Q: What does HLE17 give for Ir2K2Te3Se (Cm) (remark: doubtful)?
A: The average electron effective mass is 0.35 m_e.

Task: estimate the r2SCAN result for Rh-site Fe (FeRh) in Ru5Rh2Al7 intermetallic (P2/m) (site fraction 1/4).
Answer: lattice parameter a 6.645 Å, lattice constant b 3.007 Å, c-axis length 9.393 Å, average of the 8 shortest interatomic distances from the doping site 2.681 Å and relative change in mean atomic volume 0.331 %

Task: estimate the r2SCAN result for Ta-site Ca (CaTa) (7-fold site) in tantalum boride Ta3B4 (Immm) (site fraction 1/15).
Answer: DOS near EF (about ±0.4 eV) 0.215 states/eV per atom

Q: What does r2SCAN give for InAuAs2 (C2/m)?
A: The cell volume per atom is 22.3 Å^3/atom.

Q: What does HSE06 give for the (110) surface of MgSc5Ni4 (P4/mmm) (8.9 Å film)?
A: The DOS near EF (about ±0.2 eV) is 0.520 states/eV per atom.

Task: estimate the MACE-MPA-0 (machine-learned potential) result for MgCa3SO3 (Amm2).
Answer: formation energy per atom -2.58 eV atom⁻¹

Task: estimate the r2SCAN result for VWFe2 intermetallic (P4/mmm) (remark: doubtful: it includes the strain energy of another functional's geometry).
Answer: formation energy per atom 0.20 eV atom⁻¹

Q: What does PBEsol give for the lutetium tantalate (1 1 0) surface (C2/m) (11.3 Å thick)?
A: The valence band maximum below the vacuum level is 6.62 eV.

Q: What does HSE06 give for Se-site Bi (BiSe) (site 3 of 4) in Cd5MgSe4Te2 (P3m1) (site fraction 1/12) (remark: doubtful: a missing or small moment may come from starting with too little spin, or none)?
A: The calculated widest band gap in the vicinity of the Fermi level is 1.036 eV, the net μ_spin per cell is 0.000 μ_B and the largest atomic spin magnetic moment is 0.000 μ_B.

Task: estimate the PET-MAD-S 1.6 (machine-learned potential) result for Zr-site Na (NaZr) (9-fold site) in Zr3Ga5 intermetallic (Cmcm) (site fraction 1/12).
Answer: energy of substitution 2.02 eV

Task: estimate the BEEF-vdW result for Nb3Co intermetallic (Pm-3n).
Answer: calculated Eg 0.00 eV

Task: estimate the r2SCAN result for the tantalum niobium vanadium oxide Ta2NbVO10 (P-4m2).
Answer: density 5.775 g/cm3, average nearest-neighbor distance 1.795 Å, lattice parameter a 6.937 Å, c-axis length 3.978 Å, mean nearest-neighbour (NN) distance of vanadium for a coordination number of 4 1.725 Å and mean nearest-neighbour (NN) distance of niobium for a coordination number of 4 1.831 Å

Task: estimate the r2SCAN result for Al-site Zn (ZnAl) in johachidolite (AlCaB3O7) (site fraction 1/4).
Answer: net μ_spin per cell 1 μ_B and largest atomic spin magnetic moment 0.188 μ_B

Q: What does HSE06 give for BiSbAsP (P1) (remark: doubtful: it includes the strain energy of another functional's geometry)?
A: The mixing enthalpy with respect to Pm BiSbAs2 and Pm BiSbP2 is 3.861 meV per atom.

Task: estimate the PBEsol result for the (1 0 0) surface plane of indium gallium phosphide In4GaP5 (I-4) (13.7 Å thick).
Answer: electron affinity 3.81 eV

Task: estimate the N12 result for LuY2Co9 (R-3m) (remark: doubtful: it includes the strain energy of another functional's geometry).
Answer: formation energy per atom -0.15 eV atom⁻¹

Task: estimate the BLYP result for the (0 1 0) surface plane of RhNiCu2 intermetallic (C2/m) (5.1 Å thick).
Answer: calculated Eg 0.00 eV

Q: What does HSE06 give for Ta substituting for Pt in B20 PtAl (P213) (1 in 32)?
A: The DOS near EF (about ±0.4 eV) is 0.161 states/eV per atom.

Q: What does PBEsol give for Si-site Ga (GaSi) in Ti4Si2CN (P-3m1) (site fraction 1/8)?
A: The energy of substitution is 0.13 eV.

Q: What does r2SCAN give for a neutral Zr antisite on the Sn site (ZrSn) in Zr6CoSn2 intermetallic (P-62m) (27-site supercell, all Δμ = 0 relative to the elemental phases)?
A: The formation energy is 1.87 eV.

Q: What does r2SCAN-L give for In substituting for Sn in SrAg2SnS3Se (P1) (1 in 4) (remark: doubtful: it includes the strain energy of another functional's geometry)?
A: The energy of substitution is -0.40 eV.

Q: What does r2SCAN-L give for a neutral Pd vacancy (site 2 of 5) in Mg3Pd12Al (P4/mmm) (32-atom cell, from the pure elements) (remark: doubtful: it includes the strain energy of another functional's geometry)?
A: The formation energy is 0.80 eV.

Q: What does r2SCAN give for a neutral Ru-site vacancy (VRu) in manganese ruthenium zinc nitride Mn2RuZnN (P4/mmm) (40 atoms per supercell)?
A: The average displacement of first-nearest-neighbor atoms away from the defect site is -0.140 Å and the maximum host-atom displacement Δr_max is 0.140 Å.

Q: What does PBEsol give for the (1 0 0) surface plane of TaCo4Ga3 intermetallic (I4/mmm) (10.2 Å thick)?
A: The surface formation energy is 1.88 J m⁻².

Task: estimate the r2SCAN result for the (110) surface of TaNi2Al (Fm-3m) (10.5 Å film).
Answer: average nearest-neighbor distance 2.488 Å, slab thickness between the outermost nuclei 8.451 Å and smallest interatomic separation 2.442 Å

Task: estimate the r2SCAN+rVV10 result for a neutral N vacancy (site 2 of 2) in Ti5FeN6 (C2/m) (36-atom cell) (remark: not the ground state).
Answer: DOS near EF (about ±0.4 eV) 0.397 states/eV per atom, spin polarization P close to the Fermi level -13.45 %, net μ_spin per cell 11.66 μ_B and largest atomic spin magnetic moment 3.389 μ_B

Task: estimate the PBEsol result for Co substituting for B in BN (F-43m) (3.7% Co).
Answer: calculated widest band gap in the vicinity of the Fermi level 1.641 eV and calculated energy gap between occupied and unoccupied states 0.000 eV
In the lab, undoped BN (zincblende, F-43m) shows a band gap of 6.4 eV (300 K, indirect).

Task: estimate the HSE12 result for the (101) surface of Nb4ZnSi (P4/mcc) (7.8 Å film).
Answer: work function 4.03 eV

Task: estimate the rVV10 result for the iron copper oxide FeCuO (P4/nmm) (remark: not the ground state).
Answer: bulk modulus B 97 GPa

Q: What does PBEsol+U give for Fe2BiSbO8 (Immm) (remark: not the ground state)?
A: The magnetic moment per atom is 0.83 μB/atom.

Q: What does HISS give for a sheet of MoWS3Se (remark: doubtful)?
A: The valence band maximum below the vacuum level is 6.03 eV.

Q: What does r2SCAN give for a neutral Sn-site vacancy (VSn) (next to 1 Ge, 1 Si and 2 Sn) in Sn3Ge2Si7 (Cm) (36 atoms per supercell)?
A: The average displacement of first-nearest-neighbor atoms away from the defect site is -0.371 Å and the maximum host-atom displacement Δr_max is 0.546 Å.